First-principles data

ωB97M(2)//PBE0-D3(BJ) run on gas-phase reaction [SnF2]2 → 2 SnF2 finished: dissociation enthalpy at 298 K = 155.1 kJ/mol